Computed values

monoclinic (P21/c) ZrO2 with Mg on 3.12% of the cation sites and compensating vacancies on 1.56% of the O sites (clamped to the polar phase's (111) plane at +3% biaxial strain, in its own lowest orientation, one quasi-random Zr31MgO63 cell) was studied in r²SCAN (remark: not checked against measurements), where its mean static permittivity (at fixed strain) equals 21.4, its static permittivity normal to the film (at fixed strain, with its long axis at about 55° to the film's normal, its twofold axis at about 55° to the film's normal and the normal within its obtuse angle) equals 21.1, its mean optical permittivity equals 4.89, its lowest principal static permittivity (at fixed strain) equals 17.7, its middle principal static permittivity (at fixed strain) equals 22.1 and its highest principal static permittivity (at fixed strain) equals 24.4.

Within HISS, phosphorus substituting for a threefold-coordinated silicon atom bonded to three nitrogen atoms close to the interface of SiO2 on Si3N4 (2.0 Å into the amorphous Si3N4 from interface 1) (remark: one site in one model; not checked against measurements) is found to have a passivation reaction energy (negative if exothermic) exchanging atoms with black P and Si (Fermi level at mid-gap of amorphous Si3N4) of -0.04 eV.

W replacing Ni at a (110) twin boundary in NiSi (MnP-type) (1.47 solute atoms per nm²) was studied in r²SCAN, where its shortest W-Si distance equals 2.40 Å, its shortest W-Ni distance equals 2.60 Å, its Bader charge of the W solute equals 0.21 e and its expansion normal to the boundary, relative to the clean one equals 0.07 Å.

Within PBEsol on HSE06 geometries, a Ga vacancy with added 2 H (charge +1; 2.0 Å into the amorphous InGaZnO4 from the interface; nearest its centre are H at 1.4 Å, O at 1.5 Å and O at 1.6 Å) in a stack of amorphous Al2O3 on amorphous InGaZnO4 (remark: atoms' shifts narrowly missed their lab check; one small model of the interface; includes a wider rearrangement of the stack; a lower structure may be missing) is found to have an initial-state In 3d binding-energy shift caused by the defect (one atom 3.5 Å from the defect's centre) of -0.31 eV, an initial-state O 1s binding-energy shift caused by the defect (one atom 3.6 Å from the defect's centre, the lower in value of 2 sorts there) of 0.11 eV, an initial-state O 1s binding-energy shift caused by the defect (one atom 3.6 Å from the defect's centre, the higher in value of 2 sorts there) of 0.25 eV, an initial-state O 1s binding-energy shift caused by the defect (one atom 3.8 Å from the defect's centre) of 0.13 eV, an initial-state O 1s binding-energy shift caused by the defect (one atom 4.0 Å from the defect's centre) of 0.02 eV and an initial-state O 1s binding-energy shift caused by the defect (one atom 4.1 Å from the defect's centre) of 0.57 eV.

the surface reaction H2O(ads) + Cl(ads) → HCl(ads) + OH(ads) on W(110) was studied in harmonic transition-state theory on r²SCAN+rVV10//rev-vdW-DF2 (remark: the same calculation in rev-vdW-DF2 missed its lab check on barriers), where its log10 of the forward rate constant in s⁻¹ (200 °C, per site at unit coverages) equals -3.0, its log10 of the forward rate constant in s⁻¹ (300 °C, per site at unit coverages) equals -0.1, its log10 of the forward rate constant in s⁻¹ (400 °C, per site at unit coverages) equals 2.0 and its log10 of the backward rate constant in s⁻¹ (300 °C, per site at unit coverages) equals 8.4.

layered hexagonal phase of AlN with a dysprosium cation fraction of 16.7%, constrained to stay flat (stress-free, one quasi-random Al40Dy8N48 cell) was studied in r²SCAN+rVV10, where its volume per cation site equals 21.94 Å³ and its c/a ratio equals 1.293.

Within PBEsol on r²SCAN geometries, an extra Cd atom in amorphous Al2O3 (charge 0, mean over cells' lowest sites) (remark: not checked against measurements; a learned potential made the glass) is found to have a solution energy (against bulk Cd) of 1.90 eV and a solution energy (against a free Cd atom) of 0.70 eV.

Within binary-encounter-Bethe (BEB) theory on Hartree-Fock orbitals with an ωB97M-V threshold, gaseous HfCl3(NC4H8) (name: trichloro(pyrrolidino)hafnium) (remark: not checked against measurements; Hartree-Fock's electronic state may differ from DFT's) is found to have a total electron-impact ionization cross section at 10 eV of 0.151 Å², a total electron-impact ionization cross section at 12 eV of 0.456 Å², a total electron-impact ionization cross section at 15 eV of 2.47 Å², a total electron-impact ionization cross section at 20 eV of 7.99 Å², a total electron-impact ionization cross section at 30 eV of 15.8 Å² and a total electron-impact ionization cross section at 50 eV of 22.3 Å².